DFT (LDA) gives the (100) surface of Ru3Ga (I4/mmm) (7.4 Å film) a N(E) within ~0.2 eV of EF of 1.437 states/eV per atom.

vdW-DF-cx gives the WMo (100) surface (C2/m) (8.9 Å thick film) a N(E) within ~0.2 eV of EF of 0.824 states/eV per atom.

DFT-PBEsol predicts that a (112̄0)-oriented slab of Si₃C (thickness ≈ 8 Å, Sn substituted for the outermost Si) has a N(E) within ~0.2 eV of EF of 0.270 states/eV per atom.

DFT (r2SCAN) predicts that TiNbO4 (Cmmm) has a N(E) within ~0.2 eV of EF of 0.550 states/eV per atom.

DFT-PBE gives the IrCo₂Pt (100) surface (I4̄m2) (3.7 Å thick film) a N(E) within ~0.2 eV of EF of 1.543 states/eV per atom, a spin polarization ratio near the Fermi energy of -44.77 % and a maximum atom-resolved spin moment of 2.025 μB.

DFT (r2SCAN) gives the L12 Pt₃Mn (111) surface (Pm3̄m) (4.5 Å thick film) (remark: doubtful) a N(E) within ~0.2 eV of EF of 0.750 states/eV per atom and a spin polarization ratio near the Fermi energy of -7.34 %.

DFT-PBE gives a (11-20) film of PtCu (about 10 Å thick ({110} on the underlying cubic axes), with Ag for the outermost Cu) a N(E) within ~0.2 eV of EF of 0.623 states/eV per atom.

r²SCAN+rVV10 predicts that the CoNiGeSi (110) surface (Pmm2) (8.9 Å thick film) (remark: doubtful: the cells may differ in a second way, such as a distortion that only some of them made, so their differences needn't come from the stated change) has a N(E) within ~0.2 eV of EF of 0.620 states/eV per atom.

DFT-PBEsol predicts that the (10-10) surface of delta′-NbN (P63/mmc) (7.5 Å film) has a N(E) within ~0.2 eV of EF of 0.460 states/eV per atom.

DFT-PBEsol gives a (100)-oriented slab of Pd₂Ni₃ (~7 Å slab cut parallel to {211} of the cubic parent structure, with In occupying the outermost Pd sites) a N(E) within ~0.2 eV of EF of 1.391 states/eV per atom and a spin polarization ratio near the Fermi energy of -65.04 %.

DFT (r2SCAN) gives the MnFe₂Co (110) surface (P4mm) (4.0 Å thick film) a N(E) within ~0.2 eV of EF of 0.668 states/eV per atom, a spin polarization ratio near the Fermi energy of -56.70 % and a maximum atom-resolved spin moment of 3.950 μB.

DFT-PBE gives the Ni₂GeSi (010) surface (Pmc2₁) (11.2 Å thick film) a N(E) within ~0.2 eV of EF of 0.488 states/eV per atom.

DFT-PBEsol predicts that NbAlMo (P3m1) has a N(E) within ~0.2 eV of EF of 0.548 states/eV per atom and an average vF of 4.081 10⁵ m/s.

DFT-PBE predicts that the (11-20) surface of AgRu (P-6m2) (6.7 Å film) has a N(E) within ~0.2 eV of EF of 1.069 states/eV per atom.

DFT (r2SCAN) predicts that a (001)-oriented slab of NiSi (film thickness ~11 Å) has a N(E) within ~0.2 eV of EF of 0.355 states/eV per atom.

DFT-PBE predicts that the (001) surface of rock-salt HfN (Fm-3m) (9.1 Å film) has a N(E) within ~0.2 eV of EF of 0.454 states/eV per atom.

PBE+D3(BJ) predicts that Si2CGe (Pmn21) has a N(E) within ~0.2 eV of EF of 0.134 states/eV per atom.

optB88-vdW gives the PdNiInSb (100) surface (Pmn2₁) (3.6 Å thick film) a N(E) within ~0.2 eV of EF of 0.652 states/eV per atom.

DFT (LDA) predicts that a two-dimensional crystal of ZrSeTe (P3m1) (3 layers thick) has a N(E) within ~0.2 eV of EF of 0.233 states/eV per atom.

DFT-PBEsol gives a (0001) film of Ti (about 12 Å thick) a N(E) within ~0.2 eV of EF of 1.437 states/eV per atom.

DFT (r2SCAN) predicts that the Hf₂TiC₃ (110) surface (I4/mmm) (6.8 Å thick film) has a N(E) within ~0.2 eV of EF of 0.167 states/eV per atom.

DFT-PBEsol gives the Co₂Pd (110) surface (I4/mmm) (5.5 Å thick film) a N(E) within ~0.2 eV of EF of 1.116 states/eV per atom, a spin polarization ratio near the Fermi energy of -69.90 % and a maximum atom-resolved spin moment of 1.922 μB.

DFT-PBE predicts that the PtPdMg₂ (010) surface (C2/m) (9.0 Å thick film) has a N(E) within ~0.2 eV of EF of 0.431 states/eV per atom.

DFT-PBE predicts that KTiS₂ (R3̄m) has a N(E) within ~0.2 eV of EF of 0.445 states/eV per atom, an average vF of 1.961 10⁵ m/s, a spin polarization ratio near the Fermi energy of 59.69 % and a maximum atom-resolved spin moment of 0.674 μB.

DFT (r2SCAN) predicts that the W₃MoSi₈ (010) surface (Immm) (3.9 Å thick film) has a N(E) within ~0.2 eV of EF of 0.996 states/eV per atom.

DFT-PBE gives a (100)-oriented slab of SrSi (thickness ≈ 9 Å, Ca substituted for the outermost Sr) a N(E) within ~0.2 eV of EF of 0.753 states/eV per atom.

DFT (LDA) gives the RuRhCoAl₃ (010) surface (Amm2) (8.3 Å thick film) a N(E) within ~0.2 eV of EF of 0.735 states/eV per atom.

DFT-PBE gives the Zr₂Zn (100) surface (I4/mmm) (6.6 Å thick film) a N(E) within ~0.2 eV of EF of 1.487 states/eV per atom.

DFT (LDA) predicts that VTaC₂ (R3̄m) has a N(E) within ~0.2 eV of EF of 0.393 states/eV per atom and an average vF of 5.056 10⁵ m/s.

RPBE+D3 predicts that the (111) surface of Al3Ag (Pm-3m) (4.7 Å film) (remark: doubtful) has a N(E) within ~0.2 eV of EF of 0.676 states/eV per atom.

DFT (LDA) predicts that the TiCr₂Si₆ (001) surface (C222) (6.3 Å thick film) (remark: doubtful) has a N(E) within ~0.2 eV of EF of 0.757 states/eV per atom.

DFT-PBE gives the (10-11) surface of hcp Rh (P63/mmc) (6.2 Å film) a N(E) within ~0.2 eV of EF of 1.857 states/eV per atom.